Q: What does r2SCAN+U+rVV10 shifted to the HSE06 gap give for K2VBr2Cl4 [No. 87]?
A: The refractive index at 589 nm (across c) is 2.14 and the refractive index at 589 nm (along c) is 2.18.

Task: estimate the r2SCAN shifted to the HSE06 gap result for Ag3PbF7 [No. 8].
Answer: refractive index at 589 nm (along b) 1.91, refractive index at 589 nm (along c) 1.95 and refractive index at 589 nm (perpendicular to the bc plane) 2.06

Task: estimate the r2SCAN+rVV10 shifted to the HSE06 gap result for BaSr2Po3 [No. 164].
Answer: refractive index at 589 nm (across c) 2.86 and refractive index at 589 nm (along c) 2.88

Task: estimate the r2SCAN+rVV10 shifted to the HSE06 gap result for Te3SeO8 [No. 2].
Answer: refractive index at 589 nm (at 22° from a) 2.22, refractive index at 589 nm (at 35° from c) 2.25 and refractive index at 589 nm (at 48° from b) 2.29

Task: estimate the r2SCAN shifted to the HSE06 gap + SOC result for RaPb3Se4 [No. 65].
Answer: refractive index at 589 nm (along a) 4.28, refractive index at 589 nm (along b) 4.41 and refractive index at 589 nm (along c) 4.44

Q: What does r2SCAN shifted to the HSE06 gap give for CsGdZnO3 [No. 63]?
A: The refractive index at 589 nm (along a) is 1.92, the refractive index at 589 nm (along b) is 1.82 and the refractive index at 589 nm (along c) is 1.89.

Q: What does r2SCAN+rVV10 shifted to the HSE06 gap give for C9H14N2O2 [No. 2]?
A: The refractive index at 589 nm (along a) is 1.59, the refractive index at 589 nm (at 3° from c) is 1.65 and the refractive index at 589 nm (nearly perpendicular to the ac plane) is 1.69.

Q: What does r2SCAN shifted to the HSE06 gap + SOC give for Bi10O12(SeO4)3 [No. 5]?
A: The refractive index at 589 nm (perpendicular to the ab plane) is 2.22, the refractive index at 589 nm (along b) is 2.29 and the refractive index at 589 nm (along a) is 2.34.